Simulation summary

- tBuCOOH adsorbed on TiN(111), with a full layer of O in the places of the next N, coverage 1.08 per nm², reacted: split into C5H9O2 (on Ti) and H (on O), 1 O-H bond opened: vdW-DF2 (remark: not checked against measurements; an idealized termination; other products may be lower) energy change on reactive adsorption of the gas-phase molecule (negative if exothermic) -1.80 eV
- gas-phase reaction Ti(CH2Ph)(NMe2)3 → Ti(NMe2)3 + CH2Ph: CCSD(T)//PBE0-D3(BJ) bond strength as the dissociation enthalpy at T = 298 K 258.4 kJ mol⁻¹